First-principles data

We ran r²SCAN on body-centered cubic metallic silver (at 7.5 GPa) and found that its DOS within ~0.2 eV of EF is 0.263 states/eV per atom and its Fermi-surface average of vF is 14.53 10⁵ m/s. When BaPdSb2 (Cmcm) is calculated with r²SCAN+SOC (remark: doubtful: it includes the strain energy of another functional's geometry), the E_f is -0.9 eV/atom. We ran B1WC on bismuth tungsten oxide (Bi2WO6) (C2/m) (-1.5% uniaxial strain along [010]) and found that its theoretical minimum direct energy gap is 3.356 eV. We ran r²SCAN on Ge2Si7C (Imm2) and found that its distance from germanium to the furthest atom in its first coordination sphere is 2.358 angstrom. We ran RPA@r²SCAN on LaTaN2O (Fmmm) (started as C2/m) and found that its ΔE (vs. Fmmm phase) is 0.520 meV atom⁻¹. We ran PBEsol+DMFT on Nb4W2CoAg (R-3m) and found that its theoretical E_gap is 0.0 eV. When Zr2Pd2InP (I-42d) is calculated with r²SCAN, the energy at which optical absorption first reaches 10 per micrometre is 1.351 eV, the reflectance at 589 nm is 49.95 %, the index of refraction n for 589 nm light is 4.815, the optical constant k at λ = 589 nm is 2.160, the index of refraction n for 193 nm light is 1.890 and the optical constant k at λ = 193 nm is 2.344. When calcium ferrite-type CaAl2O4 (Pnma) (-3% biaxial strain in the (001) plane) is calculated with r²SCAN, the average in-plane stress (tensile positive) is -14.15 GPa.